DFT results

| Compound | Symmetry | System | Method | Result |
|---|---|---|---|---|
| 1T-silicon ditelluride | P-3m1 | - | LDA | DOS near EF (about ±0.4 eV) 0.493 states/eV per atom |
| titanium trialuminide (TiAl3) | I4/mmm | Al-site Sc (site 2 of 5), dopant: Sc, 4.17% | rMS-RPBEl | DOS near EF (about ±0.4 eV) 0.464 states/eV per atom |
| In4N2PAs | P3m1 | P-site Si, 1-in-4 replacement | PBEsol | DOS near EF (about ±0.4 eV) 0.158 states/eV per atom |
| Nb2RhAl3 | P63/mmc | - | MS-B86bl | DOS near EF (about ±0.4 eV) 0.565 states/eV per atom |
| 1T-VSe2 | P-3m1 | - | rev-vdW-DF2 | DOS near EF (about ±0.4 eV) 0.652 states/eV per atom; spin polarisation near the Fermi level 6.50 %; maximum site-projected spin moment 0.571 Bohr magnetons |
| NbSn2S4Se2 | C2/m | neutral Se vacancy, 27-atom cell | rev-vdW-DF2 | DOS near EF (about ±0.4 eV) 0.319 states/eV per atom |
| Ti2MoSi2 | P4/mbm | - | vdW-DF3-opt1 | DOS near EF (about ±0.4 eV) 0.514 states/eV per atom |
| ZrTiV2Mo4N8 | C2/m | - | r2SCAN+SOC | DOS near EF (about ±0.4 eV) 0.432 states/eV per atom |